KMgCuSe$_2$ in P2/c by HLE16 -> mean electron mass 0.42 m_e
Cs$_2$ThCl$_4$IBr in Cm by SCAN+rVV10 (remark: doubtful) -> mean electron mass 8.72 m_e
ordered PbGeS$_{0.5}$Te$_{1.5}$ in R3m by LDA -> mean electron mass 0.21 m_e
ilmenite-type CaPbO$_3$ in R$\bar{3}$ by r2SCAN+rVV10 -> mean electron mass 0.37 m_e
ZrSn$_2$S$_6$ in R$\bar{3}$ by rVV10 (remark: doubtful: the gap is so narrow that the bands may be inverted) -> mean electron mass 0.51 m_e
Cd3AsBr3 in #6 by r2SCAN+D3(BJ) -> mean electron mass 0.18 m_e
Ag2SrSnCl6 in R3 by HSE06 -> mean electron mass 1.33 m_e
CsRb$_2$At$_3$ in P$\bar{3}$m1 by rSCAN -> mean electron mass 0.29 m_e
NaAg$_2$InCl$_6$ in R3 by N12 -> mean electron mass 0.44 m_e